Simulation summary

r²SCAN+rVV10 gives rock-salt MgO with 1 Ge on Mg sites and 1 Mg vacancy in a 16-formula-unit supercell (lowest arrangement found, stress-free, space group I4/mmm) (remark: not checked against measurements) an effective co-ordination number of germanium of 5.9, a maximum atomic displacement of Ge relative to its ideal position of 0.00 Å and a maximum atomic displacement of O relative to its ideal position of 0.23 Å.